PBE+D3 gives a two-dimensional (2D) nanosheet of Bi2Sb2Se3STe2 in Pm, No. 6 (1 layer) (remark: doubtful) an electron affinity (EA) of 4.62 eV.
PBEsol predicts that a V_O^{0} center in Li2O (lithium oxide) in R-3m, No. 166 (under +1.6% of biaxial strain in the (111) plane, 24-atom cell, O-rich) has a defect formation enthalpy ΔHf of 6.72 eV.
PBE predicts that a C_N center in a sheet of BN (boron nitride) (6.25% C) has a thickness between the outermost atoms of 0.000 angstrom, an average distance from the impurity site to the 3 nearest atoms of 1.514 angstrom and a relative change in area per atom of 0.979 %.
PBEsol predicts that a V_Mg^{0} center in orthorhombic lithium magnesium nitride (24-atom cell, from the pure elements) has a defect formation enthalpy ΔHf of 3.93 eV.
PBEsol gives a neutral Se vacancy in Ge3SSeTe in P3m1 (24-atom cell, from the pure elements) a defect formation enthalpy ΔHf of 2.16 eV.
PBEsol gives the monoclinic zirconia(010) surface (7.8 Å film) an electron affinity (EA) of 1.53 eV. Experiment gives ZrO2 (phase not stated) an electron affinity of 2.5 eV.
r²SCAN predicts that CoNiPd2Si8 in Pmmm, No. 47 has an average bond length from Pd to its 8 closest atoms of 2.477 angstrom.
SevenNet-l3i5 (machine-learned potential) predicts that the (100) face of RhO2 (rhodium dioxide) in P42/mnm, No. 136 (4.5 Å film) has a specific surface energy of 1.34 J/m^2.